We ran rev-vdW-DF2 on the reaction PhEt* + O* → cyclo[C(CHCH3)CHCHCHCHCH]* + OH* on Ru(0001) (PhEt: ethylbenzene) (remark: a lower path, on which other bonds change too, may exist) and found that its C-H distance in the transition state (breaking bond) is 1.48 Å, its H-O distance in the transition state (forming bond) is 1.15 Å, its magnitude of the transition state's imaginary frequency (rigid slab) is 1123 cm-1, its net Bader charge on the adsorbate in the transition state is -1.00 e and its zero-point correction to the forward barrier is -0.14 eV.

We ran LAK on r2SCAN geometries on an O atom (bonded to 2 In and 2 Zn; 3.23 Å from the defect) at an O vacancy holding one H (charge +1; as H on metal; the missing O was bonded to 3 In and 1 Zn; nearest metals In at 2.0 Å, In at 2.3 Å, In at 2.5 Å, Zn at 2.6 Å and Zn at 2.6 Å) in amorphous ternary oxide containing indium and zinc in a mole ratio of 1 to 1 (remark: such values missed their lab check; a learned potential made the glass) and found that its quadrupole coupling C_Q of ¹⁷O is -2.06 MHz.